DFT results

crystal & symmetry & method & result \\
\hline
(H3O)Cd(HCl)BrClF & C2/m, no. 12 & r2SCAN+rVV10 & net magnetization 0.0 Bohr magnetons per atom \\
LaGe & Cmcm, no. 63 & r2SCAN meta-GGA & E_form -0.9 eV/atom \\